First-principles data

DFT (r2SCAN) run on Nb3CN2 [No. 8] finished: resistivity at 300 K = 24.8 μΩ cm
DFT (r2SCAN) run on CaTiGa [P4/nmm], on the lattice of CaScGa finished: resistivity at 300 K = 43.8 μΩ cm
DFT (PBEsol) run on ordered LaPtSb0.5P0.5 [No. 156] (remark: doubtful) finished: resistivity at 300 K = 84.9 μΩ cm
DFT (PBEsol) run on Sr-Pd compound Sr2Pd3 [No. 71] finished: resistivity at 300 K = 14.2 μΩ cm
DFT (PBEsol) run on LaCuAlSi2 [I-4m2] finished: resistivity at 300 K = 20.8 μΩ cm
DFT (PBEsol) run on ordered Mg0.5Cd0.5Sc [No. 225] finished: resistivity at 300 K = 41.0 μΩ cm
DFT (r2SCAN) run on Ti3V3Al2C4 [P-3m1] finished: resistivity at 300 K = 24.8 μΩ cm
DFT (PBEsol) run on ScCuSn [P63mc] (remark: doubtful) finished: resistivity at 300 K = 19.0 μΩ cm
DFT (r2SCAN) run on tungsten niobium antimonide W2NbSb [No. 131], in the unit cell of Ta2NbSb finished: resistivity at 300 K = 31.5 μΩ cm
DFT (PBEsol) run on CaRu2GeAs [I4mm] finished: resistivity at 300 K = 27.9 μΩ cm
DFT (r2SCAN) run on strontium titanium aluminum oxide Sr2TiAlO6 [No. 225] finished: resistivity at 300 K = 30.5 μΩ cm
DFT (PBEsol) run on Sc-Ti-Ir compound ScTiIr2 [No. 65], in the unit cell of ScHfIr2 finished: resistivity at 300 K = 33.8 μΩ cm
DFT (PBEsol) run on ZrVB4 [P6/mmm], on the lattice of TaVB4 finished: resistivity at 300 K = 6.8 μΩ cm
DFT (r2SCAN) run on TaZrCN [No. 160] finished: resistivity at 300 K = 20.2 μΩ cm
DFT (PBEsol) run on TiCoSi [P-62m] finished: resistivity at 300 K = 98.0 μΩ cm
DFT (PBEsol) run on Ca-Y compound CaY3 [No. 25] finished: resistivity at 300 K = 87.8 μΩ cm
DFT (PBEsol) run on LaNi3ZnAl [P2/m] finished: resistivity at 300 K = 25.1 μΩ cm
DFT (PBEsol) run on Co-Pt-Al compound CoPtAl5 [No. 8], in the unit cell of CoNiAl5 finished: resistivity at 300 K = 14.0 μΩ cm
DFT (r2SCAN) run on NiMgGe [P4/nmm] finished: resistivity at 300 K = 17.3 μΩ cm
DFT (r2SCAN) run on lanthanum zinc silicide LaZnSi [No. 119] finished: resistivity at 300 K = 107.8 μΩ cm
DFT (r2SCAN) run on CuGeP2 [No. 122] finished: resistivity at 300 K = 31.3 μΩ cm
DFT (r2SCAN) run on Zr3Nb3Ir2 [Pmm2], on the lattice of Ti3Nb3Ir2 finished: resistivity at 300 K = 29.2 μΩ cm
DFT (r2SCAN) run on RhZn2Al6 [P-62m] finished: resistivity at 300 K = 17.6 μΩ cm
DFT (PBEsol) run on Zr-Ga compound Zr3Ga [No. 221] (remark: doubtful: two programs disagree under PBEsol) finished: resistivity at 300 K = 28.7 μΩ cm
DFT (PBEsol) run on Nb-Mo compound NbMo2 [No. 65] finished: resistivity at 300 K = 4.4 μΩ cm
DFT (PBEsol) run on Sc-Pd-Ag compound ScPdAg [No. 63], in the unit cell of ScPdZn finished: resistivity at 300 K = 17.8 μΩ cm
DFT (PBEsol) run on Zr2B [R3m] finished: resistivity at 300 K = 78.1 μΩ cm
DFT (r2SCAN) run on LaAuSi2 [R-3m], on the lattice of LaRhSi2 finished: resistivity at 300 K = 32.0 μΩ cm
DFT (r2SCAN) run on Sc-In-Al compound Sc3In2Al [No. 123] (remark: doubtful) finished: resistivity at 300 K = 28.8 μΩ cm
DFT (PBEsol) run on Sc-Ta-Zn compound ScTa2Zn6 [No. 191] (remark: doubtful: differences from other cells or methods may come from unequal k-meshes, smearings or other settings) finished: resistivity at 300 K = 57.7 μΩ cm
DFT (PBEsol) run on Li-Au-In compound Li2AuIn [No. 216] finished: resistivity at 300 K = 9.0 μΩ cm
DFT (r2SCAN) run on Hf4SbC2As [No. 187] finished: resistivity at 300 K = 58.2 μΩ cm